DFT results

formula; symmetry; system; method; remark; result
InGaY4N6; C2/m; -; mBEEF; -; hole effective mass mh* harmonically averaged over directions 0.580 m0
Cd4Rb3CsO2S4; P1; cell parameters taken from CsRb3Cd4O2Se4; r2SCAN; -; hole effective mass mh* harmonically averaged over directions 0.980 m0
C5FeO5; C2/c; at p = 1 GPa; rVV10; doubtful; hole effective mass mh* harmonically averaged over directions 5.373 m0
NaBa4Ta3O12; Im-3m; -; r2SCAN+rVV10; doubtful; hole effective mass mh* harmonically averaged over directions 3.463 m0
ZnCd2SSe2; Cmc21; ε_[100] = +2.4%, uniaxial; PBEsol; -; "hole effective mass mh* harmonically averaged over directions 0.248 m0; energy relative to the unstrained structure 2.245 meV per atom; uniaxial tensile stress (negative in compression) 1.274 GPa"
Mg4Hg3CdS2Se6; Cm; ε_[010] = +2%, uniaxial; PBEsol+D3(BJ); -; hole effective mass mh* harmonically averaged over directions 0.228 m0
GaAlN2; Pca21; -; PBEsol; -; hole effective mass mh* harmonically averaged over directions 0.614 m0
UBi2O6; P-3m1; +3% biaxial strain in the (0001) plane, other dimensions held; PBEsol+SOC; -; "hole effective mass mh* harmonically averaged over directions 2.261 m0; energy relative to the unstrained structure 25.93 meV per atom; mean in-plane normal stress in the tension-positive convention 9.366 GPa"
NaCl3; R-3m; +0.5% uniaxial strain along [1-100]; vdW-DF-cx; doubtful; hole effective mass mh* harmonically averaged over directions 2.491 m0
CN6O; Pnma; under biaxial strain of +2.25% in the (001) plane, other dimensions fixed; LDA; doubtful; hole effective mass mh* harmonically averaged over directions 3.422 m0
Al3GaInP5; R3m; biaxially strained by +3.6% in the (0001) plane; SCAN; -; "hole effective mass mh* harmonically averaged over directions 0.320 m0; energy relative to the unstrained structure 31.19 meV per atom; mean in-plane normal stress in the tension-positive convention 6.004 GPa"
TaTiYO6; P-31c; -; rSCAN; doubtful; hole effective mass mh* harmonically averaged over directions 1.816 m0